First-principles data

Si at the bcc W Σ9 (221)[1-10] symmetric tilt GB, solute concentration at the boundary of 1 atom/0.90 nm² by RPBE (remark: the same calculation in r2SCAN missed its lab check) => minimum segregation energy over all sites, relative to a substitutional site in bulk W (negative if bound) -1.97 eV